Ta at the Cu(111)/3C-SiC(111) coincidence interface with Si-terminated SiC, site of lowest segregation energy, one solute atom per 0.72 nm², near-coincidence match of 13:9 surface cells, in-plane rotation 13.9°, misfit accommodated by straining SiC -1.4% and -1.4%; DFT-r2SCAN (remark: an idealized interface, with no sites tried inside the SiC); shortest Ta-C distance from the solute: 2.53 angstrom; shortest Ta-Cu distance from the solute: 2.56 angstrom; shortest Ta-Si distance from the solute: 2.66 angstrom; Ta solute charge from Bader analysis: 1.18 e; m_Hirshfeld of the Ta solute: 0.00 Bohr magnetons; Voronoi polyhedral volume of the Ta solute atom: 12.9 Å³